Computed values

| Formula | Case | Theory | Remark | Result |
|---|---|---|---|---|
| otherwise clean Si(001)-2×1, with one C atom in the nearest like top site that isn't bonded to the site | reaction SiH2Cl* → SiH2* + Cl* (decomposition of an adsorbed fragment; the group's Cl moves to a surface Si atom that is three or more bonds from its site, and its Si atom bonds to a surface Si atom that is two bonds from its site) at the two atoms of one dimer (Si-SiH2Cl and Si-Cl), 2.36 nm² cell | HSE06-D3(BJ)//r²SCAN+rVV10 | not checked against measurements; a state with two lone dangling bonds may have a lower, spin-polarized form | ΔE_rxn -0.54 eV |
| amorphous SiO2 surface bearing 4.1 OH groups per nm² | reaction O-H* + (O)2AlMe* → (O)3Al* + CH4 (later ligand exchange; following O-H* + AlMe3 → O-AlMe2* + CH4 and then O-H* + O-AlMe2* → (O)2AlMe* + CH4; the grafted Al is bonded to two O and one OH of the surface), 1.45 nm² slab cell | r²SCAN+rVV10 | not checked against measurements; one patch of a glass that a learned potential made | energy of reaction to the separated products 0.08 eV |
| clean Si(001)-(2×1) apart from the reaction site | reaction PCl2* → PCl* + Cl* (decomposition of an adsorbed fragment; the group's Cl moves to a surface Si atom that is two bonds from its site, and its P atom bonds to a surface Si atom that is two bonds from its site) at the two atoms of one dimer (Si-PCl2 and Si-Cl), 2.36 nm² slab cell | rev-vdW-DF2//r²SCAN+rVV10 | not checked against measurements; a bare dimer is flat rather than buckled in some state | ΔE_rxn -0.69 eV; ΔEr to the product at the lowest-energy site found -1.14 eV |
| CH3C(C)CH3* + O* -> CH3C(C)CH2* + OH* on Mo (110) | - | rev-vdW-DF2 | not checked against measurements | reaction energy at infinite separation of the adsorbed species 0.42 eV |
| reaction N2* → 2 N* on Si-terminated C54-TiSi2(111) | - | rev-vdW-DF2 | not checked against measurements | reaction energy at infinite separation of the adsorbed species -2.12 eV |
| β-Si3N4 (0001) surface with NH2 and NH densities of 6.0 and 6.0 nm⁻², respectively | reaction N-H* + N-SiH2I* → (N)2SiH2* + HI (later ligand exchange; following N-H* + SiH2I2 → N-SiH2I* + HI; the grafted Si is bonded to one NH of the surface), 1.50 nm² slab cell | ωB97M-V//r²SCAN+rVV10 | not checked against measurements | energy of reaction to the separated products 0.95 eV; E_rxn, adsorbed final state, no desorption -0.02 eV; desorption energy of the volatile product 0.97 eV |
| decomposition of adsorbed RhH(CO) to adsorbed RhH and adsorbed CO on the Rh(111) surface | - | optB88-vdW//rev-vdW-DF2 | this method puts whole depositions too far uphill | reaction energy at infinite separation of the adsorbed species 0.10 eV |
| the reaction Si2H6* → SiH3SiH2* + H* on Ru(0001) precovered with 5.9 O per nm² | 1.02 nm² cell | r²SCAN+rVV10//rev-vdW-DF2 | not checked against measurements; an adsorbate has partly split; it may split as it lands | reaction energy at infinite separation of the adsorbed species 0.03 eV |